First-principles data

At the PBE level, Nb2CN in P3m1 (remark: doubtful) shows a mean Fermi velocity of 3.399 10⁵ m/s.
According to PBE+SOC, rock-salt LaSe in Fm-3m has a density of states within about 0.2 eV of the Fermi level of 0.640 states/eV per atom and a mean Fermi velocity of 6.418 10⁵ m/s.
According to LDA, Sb substituting for Se (site 2 of 4) in Cd3Hg3S2Se4 in P3m1 (8.33% Sb) (remark: doubtful: the moment doesn't fit the electron count, so bands are partly filled on this k-mesh) has a net spin moment of the cell of 0.535 μB and a largest spin moment on one atom of 0.173 μB.
According to PBEsol, the (110) surface plane of C49 ZrSi2 (14.3 Å thick film) has a mean distance to the nearest neighbour of 2.531 Å, a distance between the film's outermost nuclei of 13.12 Å and a shortest distance between two atoms of 2.384 Å.
According to PBE, a neutral sodium monovacancy (V_Na) in monoclinic Ag6 Li1 Na1 in C2/m, no. 12 (relative to the pure elements, supercell of 32 atoms) has a formation energy of 0.82 eV.
At the PBE level, tetragonal Hf1 O4 Ti1 in P-42_1m, no. 113 shows a theoretical band gap of 2.43 eV. Experimentally, Hf1 O4 Ti1 (orthorhombic, Pbcn) has an optical gap of 3.42 eV (film, as deposited, indirect allowed transition, XPS Hf:Ti 0.48:0.52, optical absorption).
According to HSE06@PBE, the (11-20) surface plane of rhombohedral Ba2 Cl1 P1 in R-3m, no. 166 (4.6 Å thick film) has a theoretical smallest direct gap of 1.875 eV.
At the PBE level, rhombohedral Bi1 Fe2 O6 Sc1 in R3, no. 146 (remark: not the ground state; doubtful: the average over energy may be far from the value at the Fermi level itself, and can even change the other way) shows a density of states within about 0.4 eV of the Fermi level of 0.285 states/eV per atom and a spin polarisation near the Fermi level of -10.83 %.
At the PW91 level, the (11-20) surface plane of trigonal C3 Ge4 Si1 in P3m1, no. 156 (8.4 Å thick film) shows a work function of 4.49 eV.
At the PBE level, the (11-20) surface of Hg2ZnS2Se in P3m1 (4.2 Å film) shows a surface energy of 0.10 J/m².
According to r²SCAN, the (100) surface plane of C54 TiGe2 (6.2 Å thick film) has a surface energy of 1.64 J/m².
According to PBEsol, a neutral gallium monovacancy (V_Ga) in rhombohedral Al1 Ga1 P2 in R3m, no. 160 (simulation box of 28 atoms) has a mean outward shift of the defect site's first shell of neighbours of -0.156 Å and a largest shift of a host atom of 0.167 Å.
At the r²SCAN level, a 2D sheet of trigonal Nb1 Se1 Te1 in P-3m1, no. 164 (2-layer) shows a density of states within about 0.2 eV of the Fermi level of 0.937 states/eV per atom.
At the PBEsol level, Ni2GeSi in P21/m shows a formation energy of -0.47 eV per atom.
At the r2SCAN+rVV10 level, a neutral Mg vacancy (site 1 of 3) in MgZnO2 in P3m1 (48-atom cell, from the pure elements) (remark: doubtful: it includes the strain energy of another functional's geometry) shows a formation energy of 8.38 eV.
At the HSE06@PBE level, monoclinic S3 Sb4 Te3 in C2/m, no. 12 (remark: doubtful: the step to a band edge, which was taken from another method's bands, may not hold here) shows a theoretical band gap of 0.00 eV.
At the r²SCAN level, orthorhombic Au1 Ge4 Pd3 Sr2 in C222, no. 21 shows a density of 8.050 g/cm³, a mean distance to the nearest neighbour of 2.697 Å, a lattice constant a of 6.281 Å, a lattice constant b of 10.27 Å, a lattice constant c of 6.281 Å and a mean distance from Pd to its 4 nearest neighbours of 2.538 Å.
According to HSE06@PBE, a 2D sheet of trigonal Pt2 S6 Sn1 in P-31m, no. 162 (2-layer) has a theoretical smallest direct gap of 2.435 eV.
At the HSE06@PBE level, the (110) surface plane of monoclinic Pb5 Se4 Te1 in C2/m, no. 12 (8.2 Å thick film) shows an electron affinity of 3.53 eV.
According to MACE-MPA-0 (machine-learned potential), neutral boron in an interstitial position (B_i) in tetragonal VIr (biaxially strained by +0.75% in the (001) plane, supercell of 32 atoms, iridium-rich) has a formation energy of 0.81 eV.
At the WC level, the (100) surface plane of orthorhombic Ba1 H2 in Pnma, no. 62 (6.6 Å thick film) (remark: doubtful: it includes the strain energy of another functional's geometry) shows a surface energy of 0.43 J/m².
At the PBEsol level, the (001) surface plane of tetragonal Si2 Ta1 in I4/mmm, no. 139 (12.2 Å thick film) shows a surface energy of 2.15 J/m².
According to PBE, the (101) surface plane of tetragonal Co1 Ni1 Si4 in P4/mmm, no. 123 (12.3 Å thick film) has a work function of 4.88 eV.
According to SevenNet-0 (machine-learned potential), silicon replacing nitrogen (Si_N) (site 2 of 7) in monoclinic Al1 Ga1 In5 N7 in Cm, no. 8 (1 in every 21 substituted) has a substitution energy of 2.69 eV.